Calculations on the reaction H* + H* → H2(g) (recombinative desorption) at two bonded surface atoms (Si-H and Si-H) on hydrogen-passivated silicon (110) surface (1.25 nm² cell) with transition-state theory on HSE06-D3(BJ)//r²SCAN+rVV10 (remark: r2SCAN+rVV10 missed its lab check on barriers) yield a common logarithm of the reaction rate constant over the barrier (s⁻¹) at T = 400 °C of -7.2, a common logarithm of the reaction rate constant over the barrier (s⁻¹) at T = 600 °C of -2.4, a common logarithm of the reaction rate constant over the barrier (s⁻¹) at T = 800 °C of 0.6 and a common logarithm of the reaction rate constant over the barrier (s⁻¹) at T = 1000 °C of 2.6.
Calculations on the etch step (*O)3Si(OH) + HF(g) + MeOH(g) → (*O)3SiF + CH3OH(g) + H2O(g) (HF replacing OH, with MeOH as the proton's relay) on α-cristobalite SiO2(101) with 4.9 Q3 silanols per nm² (1.63 nm² cell) with transition-state theory on r²SCAN+rVV10 (remark: this method missed its lab check on barriers; the products lie above the transition state) yield a log10 k_ads→TS (s⁻¹) at 25 °C, adsorbed state as reactant of -3.2, a log10 k_ads→TS (s⁻¹) at 250 °C, adsorbed state as reactant of 3.2 and a log10 k_ads→TS (s⁻¹) at 600 °C, adsorbed state as reactant of 6.5.